DFT results

Within PBEsol, the Sn solute atom at the (111) surface of Cu [Fm-3m, cubic] (stepped (557) surface, no reconstruction, close-packed A steps separated by 12.4 Å terraces, one topmost-layer Cu replaced by Sn every 7.6 Å along the bottom of the step) (remark: converged only to about 0.04 eV) is found to have a work function change relative to the clean surface of 0.03 eV.
The Ag solute atom at the (0001) surface of Ru [P63/mmc, hexagonal] (dense-packed B step with triangular microfacets, non-reconstructed (01-19) vicinal with an A-B-A-B step sequence and 10.5 Å mean step spacing, Ag_Ru substitution at the step edge, one every 8.1 Å of step) was studied in PBEsol (remark: converged only to about 0.04 eV), where its work function change relative to the clean surface equals -0.01 eV.
Within PBEsol, Cl atom adsorption on the (111) surface of Ag [Fm-3m, cubic] (hcp-hollow Cl, 3-fold coordinated by terrace Ag in the middle of a terrace 14.1 Å across, non-reconstructed (557) slab with close-packed A-type edges (square microfacets), 8.6 Å of step per Cl atom) (remark: converged only to about 0.04 eV) is found to have a work function change relative to the clean surface of 0.16 eV.